[HLE16] monoclinic Cs2KCo3Se6 (cesium potassium cobalt selenide) (C2/m), under biaxial strain of -2.4% in the (100) plane: computed band gap = 0.6 eV
[HSE06] cubic ordered MgTe0.75Se0.25 (Pm-3m): computed band gap = 1.0 eV
[r²SCAN] tetragonal Zn4SSeTe2 (I-42m): harmonic mean of the directional hole effective masses = 0.269 m0
[HSE06] trigonal CaMg5P4 (calcium magnesium phosphide) (P-3m1): computed band gap = 1.9 eV